Simulation summary

r2SCAN+D3(BJ) predicts that C3H5NSe2 (P-1) has a calculated band gap of 2.87 eV.

TPSS gives cubic LiZrIrSi (lithium zirconium iridium silicide) (F-43m) a hole mass (harmonic mean over directions) of 0.676 m_e.

rev-vdW-DF2 gives monoclinic LiFeI<sub>4</sub> (lithium iron iodide) (P2/m) (magnetic ordering: ferromagnetic) a density of states within about 0.4 eV of the Fermi level of 0.884 states/eV per atom, a spin polarisation near the Fermi level of -29.50 % and a largest spin moment on one atom of 3.314 μB.

N12 predicts that Hg3Se2Te (P31m) has an energy of formation of -0.16 eV/atom.